- La8FeCo2 (C2/m): r²SCAN La 5d PDOS per atom integrated over occupied states 2.3, centre of gravity of the occupied La 5d states with respect to the Fermi energy -1.37 eV, La 4f PDOS per atom integrated over occupied states 0.2, centre of gravity of the occupied La 4f states with respect to the Fermi energy -1.28 eV, Fe 3d PDOS per atom integrated over occupied states 7.0, centre of gravity of the occupied Fe 3d states with respect to the Fermi energy -1.48 eV
- Fe1 Ga1 Ir1 Nb1 (F-43m): r²SCAN largest sphere-integrated spin magnetic moment 2.31 μB
- Y2Ag3Ga (Pmm2): r²SCAN volume-normalized absorption cross section of a small nanosphere in water (400–700 nm) 28 μm²/μm³, volume-normalized absorption cross section of a small nanosphere in water (700–1350 nm) 5.8 μm²/μm³
- As3 P1 Y4 (Cmmm): r²SCAN perceptual lightness L* 66, CIELAB a* 1, CIELAB b* (+ yellow, − blue) 1, CIELAB chroma 2
- BaSn(AsO4)2 (P-3), 119Sn Mössbauer spectrum: r²SCAN chemical isomer shift of tin relative to SnO2 or CaSnO3 -0.07 mm/s, tin quadrupole splitting Δ 0.31 mm/s, EFG V_zz (Sn) -3.77 ×10²¹ V/m², EFG asymmetry parameter η at the Sn site 0.00
- Br6 Mg1 Np1 Tl1 (P-31c): r²SCAN+U magnetic moment at the Np site 3.78 μB
- Cr2 Si6 V1 (C222): r²SCAN shear modulus μ 171 GPa, Young's modulus E 401 GPa, Poisson's ratio (μ) 0.17, mass density 5.01 g/cm³, bulk modulus 202 GPa, Ranganathan–Ostoja-Starzewski anisotropy index 0.02
- Cr1 Cu1 S4 Ti1 (Ima2): r²SCAN single-crystal elastic constant C44 44.6 GPa, single-crystal elastic constant C55 36.0 GPa, single-crystal elastic constant C66 48.5 GPa
- Pd3Au2Ga2 (C2/m): r²SCAN formation energy from the elements -0.39 eV/atom
- Ag3 O8 P2 (P-1): r²SCAN bulk modulus B 65 GPa
- N4 Sc1 Y1 Zr2 (Imma): r²SCAN Y 4d PDOS per atom integrated over occupied states 1.7, centre of gravity of the occupied Y 4d states with respect to the Fermi energy -4.11 eV, Sc 3d PDOS per atom integrated over occupied states 1.5, centre of gravity of the occupied Sc 3d states with respect to the Fermi energy -3.74 eV, Zr 4d PDOS per atom integrated over occupied states 2.3, centre of gravity of the occupied Zr 4d states with respect to the Fermi energy -4.28 eV
- Cr3 Rh4 Ru1 (I4/mmm): r²SCAN plasma frequency ω_p 4.61 eV, root-mean-square Fermi velocity 3.82 ×10⁵ m/s, ρ_0 × λ 9.58 ×10⁻¹⁶ Ω m², minimum plasma frequency 3.57 eV, largest principal plasma frequency 5.04 eV, ρ_0λ along the best axis 7.88 ×10⁻¹⁶ Ω m²